Computed values

DFT-r2SCAN gives K2LiCoH6 (P-3m1) a compression modulus of 20 GPa.